{"compound": "ordered Zr0.5Ti0.5Si", "space_group": "P21/m", "method": "vdW-DF-C09", "density of states within about 0.2 eV of the Fermi energy [states/eV per atom]": 0.300}
{"compound": "Ca2TaSnO6", "space_group": "P4/mmm", "system": "at 10 GPa", "method": "DFT-LDA", "density of states within about 0.2 eV of the Fermi energy [states/eV per atom]": 0.389}